BN/Ru(10-15) adsorption system; rev-vdW-DF2 (remark: this method missed its lab check); formation energy (against BH3(g), NH3(g) and H2(g)): -2.31 eV